DFT results

Q: What does hybrid DFT (HSE06) give for RbOH (Cmc2₁, orthorhombic)?
A: The calculated band gap is 5.32 eV.

Q: What does DFT (r2SCAN) give for Ca2CuGa (P21/m)?
A: The states at the Fermi level is 0.50 per eV per atom.